Calculated properties

According to GGA-PBEsol, a neutral Zn monovacancy in Al<sub>6</sub>Zn<sub>2</sub>Sr (space group P4/mmm) (36-atom host supercell, chemical potentials taken from the elemental phases) has a formation energy of 0.81 eV.
At the GGA-PBEsol level, W substituting for Pu in PuZn2 (space group Fd-3m) (1 in 8) shows a density of states within about 0.4 eV of the Fermi level of 1.604 states/eV per atom, a spin polarisation near the Fermi level of 62.03 %, a net spin moment of the cell of 37.38 μB and a largest spin moment on one atom of 4.988 μB.
At the HSE06+D3(BJ) level, a nanosheet of WNbS<sub>2</sub>Te<sub>2</sub> (space group Cm) (1-layer) shows a calculated band gap of 0.00 eV.
According to r²SCAN, Au replacing Zn in Zn<sub>2</sub>HgCdS<sub>4</sub> (space group P-42m) (1/8 substitution) has a substitution energy of 2.89 eV.
At the PBEsol+SOC level, a (1 0 0)-oriented surface of ZnNi<sub>2</sub>Co (space group I4/mmm) (film thickness 3.5 Å) shows a density of states within about 0.2 eV of the Fermi level of 1.459 states/eV per atom, a largest spin moment on one atom of 1.765 μB and a largest orbital moment on one atom, in size of 0.087 μB.
At the PET-OMAD-S (machine-learned potential) level, CuAg<sub>3</sub> (space group P4/nmm) shows a shear modulus (Hill average) of 37.78 GPa, a Young's modulus (Hill average) of 102.8 GPa, an elastic constant C11 of 173.7 GPa, an elastic constant C12 of 80.69 GPa, an elastic constant C13 of 113.4 GPa and an elastic constant C33 of 139.8 GPa.
According to r2SCAN+rVV10, neutral antisite Hg on the Ba sublattice in SnHgSrBa (space group F-43m) (32-atom host supercell, chemical potentials taken from the elemental phases) has a formation energy of 1.99 eV.
According to GGA-PBEsol, Bi<sub>2</sub>HgSrBa (space group Cmc2<sub>1</sub>) has a volume of 35.6 Å³ per atom.